First-principles data

Within r2SCAN, a (11-22) slab of EuGe2-type SrGe2 is found to have a work function of 3.1 eV. The (101) surface of Tb5AsSe5 (C2/m) was studied in r²SCAN+rVV10, where its work function equals 3.2 eV. Within r²SCAN+rVV10, the (112) surface of ZrRhCu2 (I4/mmm) is found to have a work function of 4.5 eV. A (0001) slab of CaHf3N4 (P63/mmc) was studied in r2SCAN, where its work function equals 3.4 eV. Within PBEsol, the (101) surface of Y3RuGe2 (Pnma) is found to have a work function of 3.0 eV. A (2 0 1) slab of Nd2Rh2Pd4B (P4/mmm) was studied in r2SCAN, where its work function equals 3.8 eV. Within r2SCAN, the (110) surface of Zr3Al2N (P4132) is found to have a work function of 3.8 eV. A (1 1 1) slab of L12 HfIr3 was studied in r2SCAN, where its work function equals 4.8 eV. A (0 0 1) slab of Dy2Ni3Ga5 (Ibam) was studied in r2SCAN, where its work function equals 4.2 eV. Within r2SCAN, a (1 0 5) slab of NaGd2Te3 (Immm) is found to have a work function of 3.2 eV. Within r2SCAN, the (010) surface of Ag2AsSe3 (Imm2) is found to have a work function of 5.4 eV. Within r2SCAN, a (1 0 0) slab of ScIn (P4/mmm) is found to have a work function of 4.0 eV. Within r2SCAN, a (1 1 0) slab of Rh6In2Si (Fm-3m) is found to have a work function of 4.5 eV. Within r2SCAN, a (11-20) slab of Nb2PdAl3 (P63/mmc) is found to have a work function of 4.4 eV. Within r2SCAN, a (20-21) slab of Sc3Si5 (P-62m) is found to have a work function of 4.0 eV. Within r2SCAN, a (1 1 0) slab of PtTl2 (I4/mcm) is found to have a work function of 3.8 eV. The (20-21) surface of Mn3Ir (P63/mmc) was studied in r2SCAN, where its work function equals 4.3 eV. A (1 1 1) slab of Ti8ON3 (P2/m) was studied in r2SCAN, where its work function equals 3.2 eV. A (2 1 0) slab of Ta2Si (Pnma) was studied in r2SCAN, where its work function equals 4.5 eV. Within r2SCAN, a (1 0 3) slab of Mg4NiIn (P4/mmm) (ISPIN = 1) is found to have a work function of 3.8 eV. A (10-11) slab of MgB9N (R-3m) was studied in r2SCAN, where its work function equals 4.8 eV. Within r2SCAN, a (1 0 3) slab of CaZr2Ir2 (I4/mmm) is found to have a work function of 3.2 eV. Within r2SCAN, a (01-12) slab of Pt2Cu3 (R-3m) is found to have a work function of 5.1 eV. A (0 1 0) slab of Ca2Ag5 (Ibam) was studied in r2SCAN, where its work function equals 3.2 eV.